* Rb2O4ICl (C2/m): HSE06 mean bond length at the Cl site for 2-fold coordination 1.555 Å, mean bond length at the I site for 2-fold coordination 1.853 Å
* PbMgAsO4Cl (C2/c, monoclinic): HSE06 mean bond length at the Cl site for 2-fold coordination 2.329 Å
* Cs4Sn2Br3ClI4 (C2/m): HSE06 mean bond length at the Cl site for 2-fold coordination 2.801 Å, mean bond length at the Br site for 2-fold coordination 2.934 Å